Simulation summary

the study of adsorption in HSE06+D4 (starting from r2SCAN's structures) run on Li8P2Se (Immm), (013) surface finished: CO adsorption energy (HSE06+D4) = -0.38 eV